Calculated properties

reaction Ti(NH3)CpCl2* → Ti(HCl)(NH2)CpCl* on N/Ti-terminated TiN(100) / harmonic transition-state theory on r²SCAN+rVV10//rev-vdW-DF2 (remark: the same calculation in rev-vdW-DF2 missed its lab check on barriers; close to its periodic image, so may depend on the cell's size; only an estimate, as no saddle converged) / common logarithm of the rate constant of the back reaction in s⁻¹ at 300 °C 0.3
the reaction Ir(C2H4)2Cp(g) + 2 Al(CH3)3(g) → IrAl(s) + AlCp(g) + 7/2 C2H4(g) + 3 CH4(g) / optB88-vdW//rev-vdW-DF2 (remark: this method missed its lab check, putting depositions too far uphill) / reaction energy (electronic) -1.60 eV / reaction free energy at 200 °C with each gas at 1 bar -4.13 eV / reaction free energy at 300 °C with each gas at 1 bar -4.63 eV / reaction free energy at 400 °C with each gas at 1 bar -5.12 eV
oxidative attack of peracetic acid on the Si–Sn bond of SiH$_3$–SnH$_3$ (a cluster mimicking SiGeSn) in aqueous medium, 3 further explicit waters, etchant at 1 mol/L, one-step oxidation / ωB97M-V/SMD//B3LYP-D4 (remark: this method missed its lab check) / Gibbs free energy of the reactant complex relative to the separated reactants at 25 °C 23.8 kJ/mol / Gibbs energy of the transition state relative to the separated reactants (Si-O forms, Sn-O forms, Si-Sn breaks, O-O breaks and 2 H transfers, 25 °C) 107.1 kJ/mol / product-complex free energy at 25 °C, referenced to the free reactants -406.1 kJ/mol
the gas-phase dissociative electron attachment e⁻ + AlCl3(AsH3) → AlCl2(AsH3) + Cl⁻ / PBE0-D3(BJ)//ωB97X-D3(BJ) (remark: not checked against measurements) / minimum energy thermochemically required for the reaction at 0 K 1.51 eV